{"formula": "TaPt6Ga", "sg": "P4/mmm", "xc": "PET-OMat-S (machine-learned potential)", "incompressibility [GPa]": 225}
{"formula": "KAu2P", "sg": "I-42d", "case": "+1.5% biaxial strain in the (001) plane", "xc": "B3LYP", "computed VBM–CBM gap [eV]": 2.06}
{"formula": "Na2CdSnSe4", "sg": "I-4", "xc": "DFT-r2SCAN", "remark": "doubtful: it includes the strain energy of another functional's geometry", "heat of formation [eV atom⁻¹]": -0.89}
{"formula": "VRuCo2", "sg": "P4/mmm", "xc": "DFT-r2SCAN", "min. optical phonon freq. at Γ (imag. as negative) [1/cm]": 182.5}
{"formula": "C6H8As2", "sg": "P21/c", "case": "at 4 GPa", "xc": "r2SCAN+D3(BJ)", "hole effective mass (harmonic mean over directions) [m_e]": 0.346}
{"formula": "ScAl3B2N6", "sg": "P3m1", "case": "at 10 GPa", "xc": "GLLB-SC", "hole effective mass (harmonic mean over directions) [m_e]": 1.261}
{"formula": "Ir2CoNiAl4", "sg": "P4/mmm", "xc": "MACE-MPA-0 (machine-learned potential)", "min. optical phonon freq. at Γ (imag. as negative) [1/cm]": 123.0}
{"formula": "Co4LiIn3", "sg": "P4/mmm", "xc": "PET-OMat-S (machine-learned potential)", "heat of formation [eV atom⁻¹]": 0.19}